| Crystal | System | Theory | Remark | Minimum bond length from adsorbed-species nitrogen to surface molybdenum [angstrom] |
|---|---|---|---|---|
| atomic nitrogen adsorbed on molybdenum (110) with NH preadsorbed at 7.1 per nm² | supercell area of 1.12 nm² | rev-vdW-DF2 | the layer has a lower arrangement that the search missed; the search may have missed a lower arrangement of the layer | 1.98 |